Q: What does rev-vdW-DF2 give for Ru(cyclo[C(CH2CH2)CHCHCHCHCH]) on the Ru(10-15) surface?
A: The shortest adsorbate-surface Ru-Ru bond length is 2.46 Å, the d(C_ads–Ru_surf), shortest is 2.09 Å, the longest C–C bond in the adsorbed species is 1.53 Å and the longest Ru-C bond length in the adsorbate is 2.31 Å.